DFT results

Within rev-vdW-DF2, the reaction C2H4* → 2 CH2* on Si/Ti-terminated C54-TiSi2(131) (axes a < b < c) (remark: this method missed its lab check) is found to have a reaction barrier measured from the adsorbed reactant of 1.36 eV and a transition-state energy relative to the gas-phase reactant of 0.01 eV.
the splitting of surface-bound PO into adsorbed oxygen and phosphorus atoms on Al/Sc-terminated Al3Sc(111) was studied in r2SCAN+rVV10//rev-vdW-DF2 (remark: the same calculation in rev-vdW-DF2 missed its lab check; the saddle has no imaginary mode on a rigid slab), where its reaction barrier measured from the adsorbed reactant equals 0.31 eV.
the fragmentation of surface-bound SiCl3N(C(CH3)(NCH(CH3)2))(CH(CH3)2) into the adsorbates N,N'-diisopropylacetamidinate and SiCl3 on the cobalt/silicon-terminated (100) face of CoSi (iPr-amd: N,N'-diisopropylacetamidinate) was studied in RPBE//rev-vdW-DF2 (remark: a lower, chelated state may have been missed; only an estimate, as no saddle converged; further bonds break past the saddle; the reactant is unbound in this method, so this means little), where its reaction barrier measured from the adsorbed reactant equals 1.79 eV.
the reaction SiI* → I* + Si* on Ru/Si-terminated CsCl-type RuSi(110) was studied in optB88-vdW//rev-vdW-DF2 (remark: the same calculation in rev-vdW-DF2 missed its lab check), where its reaction barrier measured from the adsorbed reactant equals 0.32 eV.